Simulation summary

crystal & space group & system & method & result \\
\hline
Ca5Sb2As2 & Cmce & (100) surface, ending in As over 2 Ca, from the bulk band edges & HSE06 & IP 4.6 eV \\
B6Ba3Ge2O16 & P-1, #2 & neutral point defect V_B, 2i, frac. coords. 0.46 0.3 0.97, μ_B at the B-rich limit & r2SCAN & E_f 8.8 eV \\